According to PET-OMat-S (machine-learned potential), MnCoGe in Pnma has an average volume per atom of 12.9 A^3/atom.

According to PET-OMat-S (machine-learned potential), Mn₅FeCo₆ intermetallic in Cmmm, orthorhombic has an average volume per atom of 11.6 A^3/atom.